First-principles data

Q: What does rev-vdW-DF2 give for TiCl4* on Al3Ti(110) (Al-terminated) with 10.0 Cl per nm² pre-adsorbed (supercell area of 1.4 nm²) (remark: the surface itself rearranges; an adsorbed state may be short-lived; the layer has a lower arrangement that the search missed; may include a further rebuilding of the surface)?
A: The longest Ti-Cl bond length in the adsorbate is 2.19 angstrom.